We ran rMS-RPBEl on neutral V(Tl) in Rb₄TlF₅ (I4) (40-atom cell, from the pure elements) (remark: doubtful: it includes the strain energy of another functional's geometry) and found that its formation energy is 1.64 eV. When neutral Li(Ge) in LiLuPdGe (F-43m) (32-atom cell, from the pure elements) is calculated with HSE06 (remark: doubtful: it includes the strain energy of another functional's geometry), the formation energy is 2.59 eV. We ran LDA on a neutral Zn vacancy in Sc3Co2Zn3 (P-62m) (24-atom cell, from the pure elements) (remark: doubtful: it includes the strain energy of another functional's geometry) and found that its formation energy is 1.51 eV. When neutral v(Hf) in V₂HfTa₂C₅ (R3m) (40-atom cell, from the pure elements) is calculated with r²SCAN-L (remark: doubtful: it includes the strain energy of another functional's geometry), the formation energy is 5.56 eV. We ran PBEsol on neutral V(Cu) (site 2 of 5) in LaCu₁₀In (Pmmm) (24-atom cell, from the pure elements) and found that its formation energy is 1.40 eV. We ran PBEsol on neutral V(La) (next to 10 Ge, 4 Pd and 1 Rh) in La₂RhPdGe₄ (Pm) (32-atom cell, from the pure elements) and found that its formation energy is 4.73 eV. We ran AM05 on neutral V(Si) (site 3 of 3) in Sn₂Si₃ (I-4m2) (30-atom cell, Si-rich) (remark: doubtful: it includes the strain energy of another functional's geometry) and found that its formation energy is 1.57 eV. When neutral Cr(B) (site 2 of 3) in CrB₂ (P6₃/mmc) (48-atom cell, Cr-rich) is calculated with r²SCAN, the formation energy is 5.51 eV. We ran PET-MAD-S 1.6 (machine-learned potential) on a neutral Ga vacancy in LaGaSe2 (Pmn21) (32-atom cell, from the pure elements) and found that its formation energy is 0.21 eV. We ran r²SCAN+rVV10 on neutral V(O) (site 3 of 4) in MgZrGe₂O₇ (C2) (33-atom cell, from the pure elements) and found that its formation energy is 3.21 eV. We ran HSE06 on neutral V(Hg) (next to 3 S and 1 Te) in Cd₂Hg₂STe₃ (P3m1) (32-atom cell, from the pure elements) (remark: doubtful: it includes the strain energy of another functional's geometry) and found that its formation energy is 2.15 eV. We ran r²SCAN+SOC on a neutral Ga vacancy (next to 2 Ga) in Ca3Ga3Si (P-1) (28-atom cell, from the pure elements) (remark: doubtful: it includes the strain energy of another functional's geometry) and found that its formation energy is 1.52 eV. We ran r²SCAN on a neutral As-on-Sb antisite in Ga3As2Sb (P-4m2) (24-atom cell, from the pure elements) and found that its formation energy is -0.54 eV. When a neutral Ga-on-Ta antisite in TaPd9Ga2 (P4/mmm) (48-atom cell, from the pure elements) is calculated with HSE06 (remark: doubtful: it includes the strain energy of another functional's geometry), the formation energy is 0.36 eV. When a neutral Ta-on-Ti antisite in Ti2TaSn (P4/mmm) (32-atom cell, from the pure elements) is calculated with SevenNet-0 (machine-learned potential), the formation energy is 0.50 eV. When neutral Siᵢ in SnGe₁₁Si₂ (Cm) (42-atom cell, from the pure elements) is calculated with SOGGA11 (remark: doubtful: it includes the strain energy of another functional's geometry), the formation energy is 2.69 eV. We ran r²SCAN on neutral Sn(Pd) (next to 3 Sn and 6 Y) in YPdSn (P31m) (27-atom cell, from the pure elements) and found that its formation energy is 1.69 eV. When neutral Znᵢ in Sr₄Zn (I4/mmm) (25-atom cell, Zn-rich) is calculated with r²SCAN+rVV10, the formation energy is 0.17 eV. When neutral Y(Sn) (12-fold site) in Y₂Sn₃Sb (I4₁/amd) (24-atom cell, from the pure elements) is calculated with LAK (remark: doubtful: it includes the strain energy of another functional's geometry), the formation energy is 1.13 eV. When neutral Nᵢ in Co₂Pt₅Ni₅ (C2/m) (36-atom cell, from the pure elements) is calculated with r²SCAN+rVV10 (remark: doubtful: it includes the strain energy of another functional's geometry), the formation energy is 1.33 eV. When neutral V(C) in Hf₂CSb (P6₃/mmc) (32-atom cell, from the pure elements) is calculated with PBEsol, the formation energy is 3.09 eV. When neutral Co(Al) in Ta₄CoAl (P4/mcc) (24-atom cell, from the pure elements) is calculated with r²SCAN, the formation energy is 0.51 eV. When neutral Sbᵢ in LiMnSb (P4/nmm) (24-atom cell, from the pure elements) is calculated with r²SCAN+rVV10 (remark: doubtful), the formation energy is 1.92 eV. When neutral V(P) in Al₃PAs₂ (C2) (48-atom cell, from the pure elements) is calculated with r²SCAN, the formation energy is 4.65 eV.